Computed values

When an inhibitor layer of diethyl sulfide (bound by Et2S → C2H5S* + C2H5*) on bare TiN(100) (1.78 nm² cell) is calculated with optB88-vdW//r²SCAN+rVV10 (remark: r2SCAN+rVV10 missed its lab check on layers' densities and losses), the reaction energy per additional molecule on increasing the coverage from 0 to 0.6 nm⁻² is -1.43 eV, the reaction energy per additional molecule on increasing the coverage from 0.6 to 1.1 nm⁻² is -1.50 eV, the reaction energy per additional molecule on increasing the coverage from 1.1 to 1.7 nm⁻² is -1.47 eV and the reaction energy per additional molecule on increasing the coverage from 1.7 to 2.2 nm⁻² is -1.20 eV.
When a surface Ru atom (bonded to 9 Ru, and to Sn of the adsorbate; level with the adsorbate-free surface's top heavy atom) beside reacted Sn(NMe2)4 (split into C6H18N3Sn (on Ru) and C2H6N (on Ru)) on bare Ru(0001) (coverage 0.99 per nm²) is calculated with r²SCAN+rVV10 (remark: other products may be lower), the Ru-Ru bond length (min) is 2.58 Å, the max. Ru-Ru bond distance is 2.82 Å and the d(Ru–Sn_ads) is 2.56 Å.